Computed values

Q: What does HSE06 ΔSCF on r²SCAN+rVV10 geometries give for a surface Si atom (bonded to O and 3 Si; 1.7 Å below the surface's top heavy atom; one of 9 alike) of (111)-oriented silicon with its outermost atoms capped 1:1 by OH (remark: an idealized termination)?
A: The silicon 2p3/2 ionisation energy referred to the vacuum level and calibrated against one measured line is 104.55 eV and the Si 2p3/2 relative binding energy (substrate line set to zero) is 0.76 eV.

Task: estimate the HSE06 ΔSCF on r²SCAN+rVV10 geometries result for a Si atom (in Cl5Si2; bonded to 2 Cl and Si, and to O of the surface) of the adsorbed product of the step O-H* + Si2Cl6 → O-Si(SiCl3)Cl2* + HCl (SiCl3 = trichlorosilyl) on OH-terminated α-cristobalite SiO₂(101) bearing 4.9 single Si–OH groups per square nanometer (adsorbed at a surface density of 0.61 × 10¹⁴ per cm²) (remark: its lab check passed, but had no case like this; the product may have lower forms).
Answer: Si 2p3/2 XPS peak position on a binding-energy scale zeroed at the adsorbate-free surface's vacuum level and calibrated with one measured line 108.77 eV and Si 2p3/2 relative binding energy (substrate line set to zero) 0.08 eV